DFT results

r2SCAN predicts that BiAuCs<sub>2</sub>I<sub>6</sub> (P4/mmm) has a formation energy of -1.01 eV per atom.